Calculated properties

## one incorporated water molecule, molecular or as an OH pair, in amorphous In-Ga-O with atomic ratio In:Ga = 3:1, charge 0, as two hydroxyls, with O bonded to In at 2.06 Å, In at 2.16 Å, and O bonded to In at 2.17 Å, In at 2.21 Å
r²SCAN results
remark: a learned potential made the glass
ω_max of the defect (harmonic, host fixed): 3471 cm⁻¹
mean QTAIM charge of those O atoms: -1.29 e

## interstitial O in amorphous In-Ga oxide (In:Ga = 1:5), charge -2, as an oxide ion, with O bonded to Ga at 1.93 Å, Ga at 1.95 Å, Ga at 2.01 Å, In at 2.09 Å
r²SCAN results
remark: a learned potential made the glass
ω_max of the defect (harmonic, host fixed): 633 cm⁻¹
net atomic charge of that O from Bader analysis: -1.33 e

## interstitial F in amorphous In-Ga-Zn oxide (In:Ga:Zn = 4:1:1), charge -1, as a fluoride ion, with F bonded to In at 2.20 Å, In at 2.26 Å
r²SCAN results
remark: a learned potential made the glass
ω_max of the defect (harmonic, host fixed): 336 cm⁻¹